Calculated properties

Formula  Symmetry  Case  Method  Remark  Result
monoclinic HfO2  P21/c  N on O's site next to Si on Hf's site, charge 0, spin 1/2, on the O site with 4 Hf at a mean 2.20 Å, about C1 symmetry, nucleus: O with 1 Si at 1.65 Å and 2 Hf at 2.07 to 2.16 Å, 2.65 Å from the atom with the most spin  r2SCAN on HSE06 geometries  this charge is never the stable one  CQ(¹⁷O) -2.42 MHz; Voronoi atomic spin population ρ 0.019 electrons
α-quartz SiO2  -  substitutional Sc impurity at the Si site (ScSi), charge 0, spin 1/2, about C1 symmetry, nucleus: O with 1 Si at 1.59 Å and 1 Sc at 1.91 Å, 2.94 Å from the atom with the most spin  r2SCAN on HSE06 geometries  HSE06, which gave the structure, may spread the hole too far; the sign means little, as η is near 1  CQ(¹⁷O) 2.63 MHz
alpha-Al2O3  R-3c  Fe on Al's site, charge -1, spin 2, about C1 symmetry, nucleus: O with 3 Al at 1.81 to 1.93 Å and 1 Fe at 2.14 Å, 2.14 Å from the atom with the most spin, mean of 3 alike  r2SCAN on HSE06 geometries  -  CQ(¹⁷O) 2.37 MHz; Voronoi atomic spin population ρ 0.052 electrons